We ran HSE06 on the Ta interstitial in zinc blende GaAs [F-43m, no. 216] (charge +2, spin 3/2, about Td symmetry, nucleus: As with 4 Ga at 2.37 to 2.47 Å, 5.05 Å from the atom with the most spin, mean of 4 alike) (remark: the isotropic part lacks core polarization; in a test radical the isotropic part was over 25% off the all-electron value) and found that its ⁷⁵As isotropic hyperfine coupling constant a_iso is 11.6 MHz and its ⁷⁵As anisotropic HFCC (A∥ − A_iso)/2 is 0.22 MHz. When a substitutional vanadium impurity at the Si site adjacent to a substitutional As impurity at the Si site in 4H-SiC (4H polytype, charge 0, spin 1, on the hexagonal site of Si and the quasi-cubic site of Si, about Cs symmetry, nucleus: As with 4 C at 1.89 to 1.94 Å, part of the defect, 3.17 Å from the atom with the most spin) is calculated with PBEsol on HSE06 geometries (remark: the isotropic part lacks core polarization; in a test radical the isotropic part was over 25% off the all-electron value), the ⁷⁵As isotropic hyperfine coupling constant a_iso is 139 MHz and the ⁷⁵As anisotropic HFCC (A∥ − A_iso)/2 is 2.14 MHz. When a substitutional N impurity at the O site adjacent to a substitutional As impurity at the Ge site in tetragonal GeO2 (charge +1, spin 1/2, about Cs symmetry, nucleus: As with 5 O at 1.81 to 1.86 Å and 1 N at 1.88 Å, part of the defect, 1.88 Å from the atom with the most spin) is calculated with HSE06 (remark: the isotropic part lacks core polarization; in a test radical the isotropic part was over 25% off the all-electron value), the ⁷⁵As isotropic hyperfine coupling constant a_iso is -104 MHz and the ⁷⁵As anisotropic HFCC (A∥ − A_iso)/2 is -4.21 MHz. We ran HSE06 on Mg at a substitutional site adjacent to As at a substitutional site in C [Fd-3m, no. 227] (charge 0, spin 1/2, about C3v symmetry, nucleus: As with 3 C at 1.83 to 1.84 Å and 1 Mg at 2.19 Å, part of the defect and with the most spin) (remark: the isotropic part lacks core polarization; in a test radical the isotropic part was over 25% off the all-electron value) and found that its ⁷⁵As isotropic hyperfine coupling constant a_iso is 2506 MHz and its ⁷⁵As anisotropic HFCC (A∥ − A_iso)/2 is 107 MHz.